With DFT-r2SCAN, we obtain for ferroelectric LiNbO₃ (R3c, rhombohedral) (ε_biax = +0.5% in the (0001) plane) a strain component in the direction normal to (0001) of -0.282 %.
With TM, we obtain for InTeS (Cmcm, orthorhombic) (at 3 gigapascals) a near-Fermi-level density of states (DOS, window half-width ≈ 0.2 eV) of 0.208 states/eV per atom.
Calculations on PdPt2Sb2 (R-3m) with DFT-HSE06 yield a near-Fermi-level density of states (DOS, window half-width ≈ 0.2 eV) of 0.322 states/eV per atom.
Calculations on KMgCuSe2 (P2/c) (at 4 GPa) with DFT-r2SCAN yield a relative permittivity ε_r (electronic contribution, averaged over directions) of 5.000 and a long-wavelength refractive index n_∞ averaged over polarisation directions of 2.236.
With BEEF-vdW, we obtain for KLaSi₂O₆ (Fm-3m, cubic) a CBM effective mass of 0.31 m0.
With PET-OMAD-S (machine-learned potential), we obtain for ZrGeTe (P4/nmm, tetragonal) (remark: without LO-TO splitting) a highest-frequency Γ mode without LO–TO splitting of 226 1/cm.
With DFT-PBEsol, we obtain for Y₄C₂SbAs (P-6m2, hexagonal) a near-Fermi-level density of states (DOS, window half-width ≈ 0.2 eV) of 0.312 states/eV per atom, a G_Hill of 48.10 GPa, a polycrystalline Young's modulus (Hill) of 123.4 GPa, an elastic modulus C11 of 142.3 GPa, an elastic modulus C12 of 71.44 GPa and an elastic modulus C13 of 60.67 GPa.
With PBEsol+D3, we obtain for NaLi₂H₃I₂ClBr₃ (P1, triclinic) (remark: doubtful: it includes the strain energy of another functional's geometry) an E_mix (ref. Li₃H₃I₂ClBr₃ and Na₃H₃I₂ClBr₃, both Cm) of 3.288 meV/atom.
With DFT-r2SCAN, we obtain for AgPdH₃ (P6₃/mmc, hexagonal) (using the KPdH₃ cell parameters) a frequency of the lowest Γ-point optical mode (negative values denote imaginary frequencies) of -434.1 1/cm.
Calculations on ordered Sc₀.₅In₀.₅N (R3m, rhombohedral) with r2SCANh yield a calculated minimum vertical band gap of 2.283 eV.
Calculations on ZnHgTeSe (Cm) with DFT-PBEsol yield a bulk modulus K of 51 GPa.
Calculations on TaCo2Al (Fm-3m) (-2.25% biaxial strain in the (001) plane, other dimensions held) with DFT-PBEsol yield a frequency of the lowest Γ-point optical mode (negative values denote imaginary frequencies) of 213.7 1/cm.